Calculated properties

Q: What does r2SCAN+rVV10 give for C20H19ClN2O (P1)?
A: The electron effective mass is 9.90 electron masses.

Task: estimate the r2SCAN+rVV10 result for Zn$_{2}$SnSe$_{4}$ (I$\bar{4}$).
Answer: electron effective mass 0.17 electron masses

Task: estimate the r2SCAN+rVV10 result for La5AgTe8 (I-4).
Answer: electron effective mass 0.68 electron masses

Task: estimate the r2SCAN+rVV10 result for UO$_{2}$Br (Cmcm).
Answer: electron effective mass 22.00 electron masses